{"formula": "monoclinic AuAg2TlS2", "sg": "C2/c, no. 15", "xc": "HSE06", "calculated smallest direct gap [eV]": 1.948}